monoclinic zirconium tin sulfide ZrSnS₄ in Cm, monoclinic / r2SCAN+D3(BJ) / mean nearest-neighbour (NN) distance of tin for a coordination number of 6 2.571 Å / mean nearest-neighbour (NN) distance of zirconium for a coordination number of 6 2.577 Å
monoclinic molybdenum niobium arsenide MoNbAs₃ in C2/m, monoclinic / BEEF-vdW / density of states within about 0.4 eV of the Fermi energy 0.499 states/eV per atom
hexagonal intermetallic Ta₂RuFe₃ in P6₃/mmc, hexagonal / PBEsol / mean atomic volume 13 Å³/atom
Y2InN in Cmcm, (001) surface, 7.2 Å film / r2SCAN+D3(BJ) / workfunction 3.0 eV
monoclinic intermetallic Sr₅Ga₂(001) surface in C2/c, monoclinic, 8.1-Å-thick slab / PBEsol / workfunction 2.8 eV
tetragonal intermetallic Sc₄ZrRu₅ in P4/mmm, tetragonal / PET-OMAD-S (machine-learned potential) / lowest optical-branch frequency at the BZ center (negative for an imaginary mode) 49.17 cm-1
tetragonal intermetallic CoAgCu₄(110) surface in P4mm, tetragonal, 7.3-Å-thick slab / WC / theoretical band-gap energy 0.0 eV
trigonal barium nickel platinum oxide Ba₂NiPtO₆ in P3m1, trigonal / PBEsol (remark: doubtful) / hole eff. mass (directional harmonic avg.) 2.358 m_0
rhombohedral calcium mercury iodide Ca₂HgI₄ in R3̄m, rhombohedral, 2D sheet, 1-layer / SCAN+rVV10 (remark: doubtful) / hole eff. mass (directional harmonic avg.) 5.469 m_0
tetragonal intermetallic RhNi in I4₁/amd, tetragonal / HSE06 / mean Fermi velocity ⟨vF⟩ 3.991 10⁵ m/s
trigonal strontium ruthenium iron oxide SrRuFeO₆(112̄0) surface in P312, trigonal, 5.0-Å-thick slab / r2SCAN / EA 5.2 eV
RbK2I3 in P-3m1, (11-20) surface, 12.6 Å film / HSE03 / ionization potential 5.8 eV
trigonal magnesium cadmium zinc selenide MgCdZnSe₃(112̄0) surface in P3m1, trigonal, 8.3-Å-thick slab / HSE06 / theoretical band-gap energy 2.8 eV
Mo3Ag in Cmmm, (010) surface, 4.3 Å film / EAM (force field) / specific surface energy 1.7 J/m²
Sc2Pt4AlGe in Amm2 / MACE-MPA-0 (machine-learned potential) / Hill-averaged shear modulus GH 59.11 GPa / E_Hill 157.2 GPa / ν (Hill average) 0.329 / vL (polycrystal) 4.406 km s⁻¹ / vt (polycrystal) 2.223 km s⁻¹ / θD^el 289.6 K
tetragonal Ag₂BaBSe₄(100) surface in I4̄2m, tetragonal, 6.8-Å-thick slab / PBEsol / workfunction 5.1 eV
monoclinic Pt₂ZrSe₅Te in Cm, monoclinic, 2D sheet, thickness of 2 layers / optB88-vdW (remark: doubtful) / EA 4.5 eV
orthorhombic MnCrSb₂O₈ in Cmmm, orthorhombic, neutral Mn(Sb), 24 atoms per supercell / r2SCAN (remark: not the ground state) / average outward displacement of the defect's nearest neighbors -0.034 Å / maximum displacement of a host atom from its unrelaxed position 0.081 Å
GaAl2P3 in Cc / PET-OMAD-S (machine-learned potential) / K0 81 GPa
monoclinic Sb₆S₄Te₅ in C2/m, monoclinic, 2D sheet, 1-layer / HISS+SOC / ionization potential 5.7 eV
Rb2LiCrI6 in P-3m1, (10-10) surface, 6.8 Å film / r2SCAN+SOC / ionization potential 5.4 eV
CsIF in I4/mmm, (110) surface, 9.3 Å film / PBEsol / EA 3.0 eV
hexagonal intermetallic Nb₂Fe₃Al in P6₃/mmc, hexagonal / PET-OMat-S (machine-learned potential) / Hill-averaged shear modulus GH 88.68 GPa / E_Hill 228.8 GPa / c11 338.8 GPa / c12 124.7 GPa / c13 101.5 GPa / c33 303.6 GPa
trigonal PbMnTeO₆(112̄0) surface in P312, trigonal, 5.1-Å-thick slab / PBEsol+DMFT (remark: not the ground state) / largest local d moment surviving at long times in the paramagnet 2.859 μB / largest equal-time local magnetic moment of any d shell 3.076 μB
CaPdBN in P4/nmm, (100) surface, 13.1 Å film / r2SCAN / ionization potential 3.3 eV
monoclinic intermetallic Sr₃Ga₈ in C2/m, monoclinic, Sn(Ga) (site 2 of 4), sublattice concentration 1/24 / r2SCAN / substitution energy E_sub -0.1 eV
monoclinic magnesium lead selenide MgPbSe₂ in C2/m, monoclinic, S(Se) (next to 3 Mg and 3 Pb), sublattice concentration 1/16 / HSE12s / theoretical widest DOS gap near the Fermi level EF 1.227 eV / theoretical gap between the highest occupied and lowest unoccupied levels 1.227 eV
trigonal SnMg₄SiO₈ in P3m1, trigonal, neutral Snᵢ, pure-element reservoirs, 42-atom supercell / r2SCAN / ΔEf 3.6 eV
Zr5NbC6 in C2/m, neutral C vacancy (site 2 of 2), 36-atom cell, from the pure elements / HSE06 (remark: doubtful: it includes the strain energy of another functional's geometry) / ΔEf 1.0 eV
Zr4NbC2N3 in R3m / r2SCAN+SOC / density of states within about 0.4 eV of the Fermi energy 0.261 states/eV per atom
YFBr2 in Immm, sheet, 2 layers / rev-vdW-DF2 / theoretical min. direct gap 3.717 eV
triclinic tantalum arsenide Ta₃As in P1, triclinic / PBEsol / density of states within about 0.4 eV of the Fermi energy 0.604 states/eV per atom